Calculated properties

According to DFT (r2SCAN), KNaSiF<sub>6</sub> (space group P312, #149) has a minimum optical phonon frequency ω<sub>min</sub> at the Γ point (imaginary modes negative) of 37.84 cm-1, an average electronic part of the relative permittivity of 1.724, an isotropically averaged refractive index n(λ → ∞) of 1.313 and an optical anisotropy Δn (n<sub>e</sub> − n<sub>o</sub>) of -0.006.